First-principles data

reaction Ru(EtCp)2* + H* → Ru(EtCp)* + EtCpH* on Ru(10-15) precovered with 11.8 H per nm², 1.69 nm² cell, EtCpH: 1-ethylcyclopentadiene by rev-vdW-DF2 (remark: the barrier may be too low, as DFT didn't follow the whole path; DFT didn't follow the whole path) → ruthenium-carbon distance in the activated complex (bond being broken) 2.18 angstrom, C-H bond length in the transition state (forming bond) 1.44 angstrom, imaginary frequency of the transition state (magnitude, rigid slab) 751 cm^-1, total net Bader charge of the adsorbed species in the TS geometry -0.37 e, ZPVE correction to the forward barrier height -0.05 eV
reaction Ru(dmbd)(CO)3* → Ru(dmbd)(CO)2* + CO* on Al-terminated RuAl(100) precovered with 1.9 CH3CH(CH2)CH3 per nm², 1.61 nm² cell, dmbd: 2,3-dimethylbutadiene by rev-vdW-DF2 (remark: the saddle has no imaginary mode on a rigid slab) → ruthenium-carbon distance in the activated complex (bond being broken) 2.66 angstrom, total net Bader charge of the adsorbed species in the TS geometry -2.57 e, ZPVE correction to the forward barrier height -0.05 eV